First-principles data

r²SCAN gives Pr4(SeO3)2(SeO4)F6 [C2/c] a nearest neighbours (Se–O) of 1.64 Å and a nearest neighbours (Pr–F) of 2.37 Å. r²SCAN+rVV10 gives BiCl3 [P-31m] a nearest neighbours (Bi–Cl) of 2.73 Å. r²SCAN gives PbBiF5 [P1] a nearest neighbours (Bi–F) of 2.19 Å and a nearest neighbours (Pb–F) of 2.43 Å. r²SCAN gives Ba3SrCa4 [Pmn21] a nearest neighbours (Ca–Ca) of 4.04 Å, a nearest neighbours (Ba–Ca) of 4.10 Å and a nearest neighbours (Sr–Ca) of 4.10 Å.